Simulation summary

Ar–Cd pair (neutral atoms, isolated), spin-polarized (unrestricted), lowest state found / scalar-relativistic Hartree-Fock (remark: the basis may hold a barely bound electron too tightly; unlike r2SCAN's) / net number of unpaired spins (0.45 Å apart): 2
ferroelectric orthorhombic phase of HfO$_{2}$ with 25% Zr on cation sites, the dopants filling neighbouring cation layers perpendicular to [010] one after another, stress-free Hf$_{24}$Zr$_{8}$O$_{64}$ supercell, uniform ferroelectric switching through the tetragonal phase / DFT (PBEsol) (remark: not checked against measurements) / switching barrier: 69.4 meV per formula unit / energy of the reversed state relative to the start, with the dopants left in place: -0.1 meV per formula unit / spontaneous polarization (half the charge switched along c): 54.5 μC/cm²
3C-SiC in F-43m, Sn on C's site, neutral, 1e20 defects/cm³ / HSE06 (partly with r2SCAN force constants) + T-matrix and Boltzmann transport (remark: the same calculation in r2SCAN missed its lab check) / mean phonon-defect scattering rate from the mass change alone (2 THz): 1.3 ns⁻¹ / mean phonon-defect scattering rate from the mass change alone (3 THz): 10 ns⁻¹ / mean phonon-defect scattering rate from the mass change alone (4 THz): 79 ns⁻¹ / mean phonon-defect scattering rate from the mass change alone (6 THz): 300 ns⁻¹ / mean phonon-defect scattering rate from the mass change alone (8 THz): 83 ns⁻¹ / mean phonon-defect scattering rate from the mass change alone (12 THz): 72 ns⁻¹
AlF* and N(CH$_{3}$)$_{2}$* formation from Al(N(CH$_{3}$)$_{2}$)F* on the RhAl(110) surface terminated by aluminum and rhodium / rev-vdW-DF2 / Al-N distance in the transition state (breaking bond): 2.60 Å / magnitude of the transition state's imaginary frequency (rigid slab): 160 cm-1 / net Bader charge on the adsorbate in the transition state: 0.33 e / zero-point correction to the forward barrier: -0.04 eV